Task: estimate the r2SCAN+rVV10 result for Tl3NdPm2Te6 (space group C2/m).
Answer: nearest-neighbour bond length d(Pm–Te) 3.16 angstrom, nearest-neighbour bond length d(Nd–Te) 3.17 angstrom and nearest-neighbour bond length d(Tl–Te) 3.43 angstrom

Q: What does r2SCAN+rVV10 give for C14H10F3NO (space group P-1)?
A: The nearest-neighbour bond length d(H–N) is 1.02 angstrom, the nearest-neighbour bond length d(C–H) is 1.08 angstrom, the nearest-neighbour bond length d(C–O) is 1.23 angstrom, the nearest-neighbour bond length d(C–F) is 1.34 angstrom and the shortest C–C distance is 1.39 angstrom.

Task: estimate the r2SCAN+rVV10 result for Rb4NaCe3Te8 (space group R-3m).
Answer: nearest-neighbour bond length d(Ce–Te) 3.11 angstrom, nearest-neighbour bond length d(Na–Te) 3.24 angstrom and nearest-neighbour bond length d(Rb–Te) 3.58 angstrom

Q: What does r2SCAN give for Rb₃NpF₆ (space group P2₁/c)?
A: The nearest-neighbour bond length d(Np–F) is 2.30 angstrom and the nearest-neighbour bond length d(Rb–F) is 2.71 angstrom.

Q: What does r2SCAN+rVV10 give for LaCuTeSe (space group P2₁/c)?
A: The nearest-neighbour bond length d(Cu–Se) is 2.44 angstrom, the nearest-neighbour bond length d(Cu–Te) is 2.64 angstrom and the nearest-neighbour bond length d(La–Se) is 2.98 angstrom.

Q: What does r2SCAN give for CrNiPt2 (space group I4/mmm)?
A: The nearest-neighbour bond length d(Cr–Pt) is 2.67 angstrom and the nearest-neighbour bond length d(Ni–Pt) is 2.67 angstrom.

Task: estimate the r2SCAN result for Cr₃CoRh₄ (space group I4/mmm).
Answer: nearest-neighbour bond length d(Co–Rh) 2.60 angstrom and nearest-neighbour bond length d(Cr–Rh) 2.60 angstrom

Q: What does r2SCAN give for Ca3H5Br (space group Cmcm)?
A: The nearest-neighbour bond length d(Ca–H) is 2.21 angstrom and the nearest-neighbour bond length d(Ca–Br) is 3.04 angstrom.

Q: What does r2SCAN+rVV10 give for C16H16Cl2N4O6 (space group P-1)?
A: The nearest-neighbour bond length d(H–O) is 0.98 angstrom, the nearest-neighbour bond length d(H–N) is 1.05 angstrom, the nearest-neighbour bond length d(C–H) is 1.08 angstrom, the nearest-neighbour bond length d(C–O) is 1.22 angstrom, the nearest-neighbour bond length d(C–N) is 1.33 angstrom and the nearest-neighbour bond length d(H–Cl) is 1.99 angstrom.

Task: estimate the r2SCAN result for Y2Ni2Cu3 (space group C2/m).
Answer: nearest-neighbour bond length d(Ni–Cu) 2.47 angstrom, shortest Cu–Cu distance 2.51 angstrom and nearest-neighbour bond length d(Y–Ni) 2.78 angstrom

Q: What does r2SCAN give for Sc₃MgO (space group Cm)?
A: The nearest-neighbour bond length d(Sc–O) is 2.01 angstrom, the nearest-neighbour bond length d(Mg–O) is 2.84 angstrom and the shortest Mg–Mg distance is 3.13 angstrom.

Q: What does r2SCAN give for CaCoZn₂Ga (space group P4/mmm)?
A: The nearest-neighbour bond length d(Co–Ga) is 2.23 angstrom, the nearest-neighbour bond length d(Co–Zn) is 2.29 angstrom and the nearest-neighbour bond length d(Ca–Zn) is 3.20 angstrom.

Q: What does r2SCAN give for CaY₂Pd₃ (space group P4/mmm)?
A: The nearest-neighbour bond length d(Y–Pd) is 2.94 angstrom and the nearest-neighbour bond length d(Ca–Pd) is 3.15 angstrom.

Q: What does r2SCAN+rVV10 give for La₂GaTe (space group Cmcm)?
A: The shortest Ga–Ga distance is 2.78 angstrom and the nearest-neighbour bond length d(La–Te) is 3.23 angstrom.

Task: estimate the r2SCAN+U result for Sr₂ScNpO₆ (space group P2₁/c).
Answer: nearest-neighbour bond length d(Sc–O) 2.12 angstrom, nearest-neighbour bond length d(Np–O) 2.14 angstrom and nearest-neighbour bond length d(Sr–O) 2.51 angstrom

Q: What does r2SCAN give for Ag₄Au₅Bi (space group P4/mmm)?
A: The nearest-neighbour bond length d(Ag–Au) is 2.85 angstrom and the nearest-neighbour bond length d(Au–Bi) is 3.14 angstrom.

Q: What does r2SCAN give for PbAl₄O₇ (space group Pmn2₁)?
A: The nearest-neighbour bond length d(Al–O) is 1.71 angstrom and the nearest-neighbour bond length d(Pb–O) is 2.31 angstrom.

Q: What does r2SCAN give for AgAlP₂O₇ (space group P2₁/c)?
A: The nearest-neighbour bond length d(P–O) is 1.50 angstrom, the nearest-neighbour bond length d(Al–O) is 1.86 angstrom and the nearest-neighbour bond length d(Ag–O) is 2.38 angstrom.

Q: What does r2SCAN give for TiNbAs (space group Pmmn)?
A: The nearest-neighbour bond length d(Ti–As) is 2.55 angstrom and the shortest Nb–Nb distance is 2.68 angstrom.

Q: What does r2SCAN+U give for iron uranate (FeUO₄) (space group Pca2₁)?
A: The nearest-neighbour bond length d(U–O) is 1.96 angstrom and the nearest-neighbour bond length d(Fe–O) is 2.02 angstrom.

Task: estimate the r2SCAN result for thallium metaphosphate (TlPO₃) (space group P4̄2₁c).
Answer: nearest-neighbour bond length d(P–O) 1.49 angstrom and nearest-neighbour bond length d(Tl–O) 2.67 angstrom

Q: What does r2SCAN+rVV10 give for Ba₃LaY₂Te₆ (space group C2/m)?
A: The nearest-neighbour bond length d(Y–Te) is 3.13 angstrom, the nearest-neighbour bond length d(La–Te) is 3.23 angstrom and the nearest-neighbour bond length d(Ba–Te) is 3.38 angstrom.

Task: estimate the r2SCAN+rVV10 result for PdRhTe₄ (space group P2/m).
Answer: nearest-neighbour bond length d(Rh–Te) 2.64 angstrom and nearest-neighbour bond length d(Pd–Te) 2.68 angstrom

Task: estimate the r2SCAN+U result for CoV₃O₈ (space group P1).
Answer: nearest-neighbour bond length d(V–O) 1.61 angstrom and nearest-neighbour bond length d(Co–O) 1.96 angstrom

Task: estimate the r2SCAN result for Mg₃Cu₈Ag (space group P3m1).
Answer: shortest Cu–Cu distance 2.42 angstrom, nearest-neighbour bond length d(Mg–Cu) 2.80 angstrom and nearest-neighbour bond length d(Cu–Ag) 2.83 angstrom

Task: estimate the r2SCAN result for AuInP₂ (space group C2/m).
Answer: shortest P–P distance 2.22 angstrom, nearest-neighbour bond length d(Au–P) 2.43 angstrom and nearest-neighbour bond length d(In–P) 2.85 angstrom

Q: What does r2SCAN give for Y2Zn (space group Pnma)?
A: The nearest-neighbour bond length d(Y–Zn) is 2.95 angstrom.

Task: estimate the r2SCAN result for Sc5IrPt2In2 (space group P4/mbm).
Answer: nearest-neighbour bond length d(Sc–Pt) 2.67 angstrom, nearest-neighbour bond length d(Sc–Ir) 2.78 angstrom and nearest-neighbour bond length d(Pt–In) 3.06 angstrom

Q: What does r2SCAN+rVV10 give for Cs₃Sc₃SnS₈ (space group R3̄m)?
A: The nearest-neighbour bond length d(Sn–S) is 2.59 angstrom, the nearest-neighbour bond length d(Sc–S) is 2.60 angstrom and the nearest-neighbour bond length d(Cs–S) is 3.43 angstrom.

Task: estimate the r2SCAN result for Sr₂CaBiO₆ (space group C2/m).
Answer: nearest-neighbour bond length d(Bi–O) 2.08 angstrom, nearest-neighbour bond length d(Ca–O) 2.28 angstrom and nearest-neighbour bond length d(Sr–O) 2.49 angstrom

Task: estimate the r2SCAN+rVV10 result for C16H11Cl4CsO6 (space group P-1).
Answer: nearest-neighbour bond length d(H–C) 1.08 angstrom, nearest-neighbour bond length d(H–O) 1.21 angstrom, nearest-neighbour bond length d(C–O) 1.23 angstrom, shortest C–C distance 1.38 angstrom, nearest-neighbour bond length d(C–Cl) 1.73 angstrom and nearest-neighbour bond length d(Cs–O) 3.03 angstrom

Task: estimate the r2SCAN+U result for Rb₄CuCo₂O₇ (space group P1̄).
Answer: nearest-neighbour bond length d(Co–O) 1.74 angstrom, nearest-neighbour bond length d(Cu–O) 1.96 angstrom and nearest-neighbour bond length d(Rb–O) 2.80 angstrom